Calculated properties

According to ωB97X-D3(BJ), the transition state of the gas-phase protolysis Pt(CH3)3Cp + N2H4 → Pt(NH2NH)(CH3)3 + CpH (singlet path) has an absolute value of the imaginary frequency of 1213 cm-1 and a Hirshfeld group charge Q of the atoms originating from the first reactant of -0.09 e.
At the ωB97X-D3(BJ) level, the gas-phase oxidative-addition TS for RhCl3 + H2O → RhH(OH)Cl3 (triplet path) shows an absolute value of the imaginary frequency of 957 cm-1, a Hirshfeld group charge Q of the atoms originating from the first reactant of -0.01 e and a fragment spin population of reactant 1 of 1.71.